formula & symmetry & system & lab value & theory & remark & result \\
\hline
Ta₃Os & P4/mmm, No. 123 & (101) facet & - & r2SCAN & - & workfunction 3.89 eV \\
InGa₂N₃ & Cmc2₁, No. 36 & - & - & r2SCAN+rVV10 & - & net magnetization 0.00 μB/atom \\
InHf₆N₄ & R-3m, No. 166 & (01-15) facet & - & PBEsol & - & surface formation energy 2.03 J/m2 \\
MgB2N2 & R-3m & - & - & r2SCAN & - & mean atomic volume 7.2 Å³/atom \\
GeSiTe₂ & R3m, No. 160 & (10-14) facet & - & r2SCAN & - & surface formation energy 0.22 J/m2 \\
Gd3Y13O24 & P1 & - & - & r2SCAN, with HSE06's ε∞ & - & static relative permittivity 12.8 \\
YBiO₃ & R3c, No. 161 & (11-23) facet & - & r2SCAN & perhaps lowered by a distortion & surface formation energy 0.94 J/m2 \\
TbPd2PtB & P4mm & - & - & r2SCAN & - & B0 167 GPa \\
tritungsten carbide & R-3c, No. 167 & (01-12) facet & - & r2SCAN & - & surface formation energy 3.09 J/m2 \\
HfBeC & P6₃/mmc, No. 194 & - & - & r2SCAN & - & mean atomic volume 10.0 Å³/atom \\
O-form phosphorus pentoxide & - & - & P2O5 (amorphous): optical gap 8.6 eV (UV absorption edge) & HSE06 & - & computed band gap 7.63 eV \\
Pb4Sn2Ta2O13 & Imm2 & - & - & HSE06 & - & computed band gap 2.47 eV \\
CsNaY3(O2)F9 & Amm2 & - & - & r2SCAN+rVV10 & - & net magnetization 0.00 μB/atom \\
TlInGaI3 & P21/m & (013) surface & - & r2SCAN+rVV10 & - & ionisation energy 5.32 eV \\
Ti3WN4 & Pm-3m & - & - & Meep, on r2SCAN & - & WGP ER (λ = 365 nm) 9.7 dB; transmittance of the wire-grid polariser at a wavelength of 365 nm 59 % \\
SiP & P-3m1 & - & - & r2SCAN & - & net magnetization 0.00 μB/atom \\